First-principles data

- Si(100)-2×1 fully covered by H-Si-Si-H dimers, recoil ejection of SiH from the surface, kick 25° from the outward normal at a random open azimuth to the group SiH as a whole, which has 3 Si-Si bonds to the surface and whose Si lies 1.39 Å below the highest atom, 1.18 nm² cell at 0 K: HSE06 on r2SCAN geometries (remark: the same calculation in r2SCAN missed its lab check on differences between elements' cohesive energies) frozen-atom removal energy (to take neutral SiH far away with every atom frozen) 7.18 eV